According to r²SCAN + dilute-defect thermodynamics with r²SCAN vibrations, a scandium vacancy in ScAl2 (Fd-3m) (remark: this method missed its lab check on diffusion in compounds) has a log10 of the equilibrium defect concentration per lattice site at 400 °C in the stoichiometric crystal of -14.5, a log₁₀ of the thermal-equilibrium defect concentration per lattice site at 400 °C for an 0.2 at.% Al excess of -9.1 and a log₁₀ of the thermal-equilibrium defect concentration per lattice site at 400 °C for an 0.2 at.% Sc excess of -20.0. At the r²SCAN + dilute-defect thermodynamics with r²SCAN vibrations level, a nickel vacancy in Al3Ni5 (Cmmm) (site symmetry ..2/m, mult. 4, axes chosen so that a < b) (remark: this method missed its lab check on diffusion in compounds) shows a log10 of the equilibrium defect concentration per lattice site at 400 °C in the stoichiometric crystal of -9.3, a log₁₀ of the thermal-equilibrium defect concentration per lattice site at 400 °C for an 0.2 at.% Al excess of -8.8 and a log₁₀ of the thermal-equilibrium defect concentration per lattice site at 400 °C for an 0.2 at.% Ni excess of -9.8. At the PBEsol + dilute-defect thermodynamics with r²SCAN vibrations level, the aluminum self-interstitial in AlRe2 (I4/mmm) (Al-Re dumbbell on the Re site, approximately along ⟨01-1⟩) (remark: not checked against measurements) shows a log10 of the equilibrium defect concentration per lattice site at 400 °C in the stoichiometric crystal of -53.6, a log₁₀ of the thermal-equilibrium defect concentration per lattice site at 400 °C for an 0.2 at.% Al excess of -48.6 and a log₁₀ of the thermal-equilibrium defect concentration per lattice site at 400 °C for an 0.2 at.% Re excess of -58.5. At the RPBE + dilute-defect thermodynamics with r²SCAN vibrations level, Hf on Al's site in HfAl (Cmcm) (remark: not checked against measurements) shows a log10 of the equilibrium defect concentration per lattice site at 400 °C in the stoichiometric crystal of -8.5, a log₁₀ of the thermal-equilibrium defect concentration per lattice site at 400 °C for an 0.2 at.% Al excess of -14.2 and a log₁₀ of the thermal-equilibrium defect concentration per lattice site at 400 °C for an 0.2 at.% Hf excess of -2.7.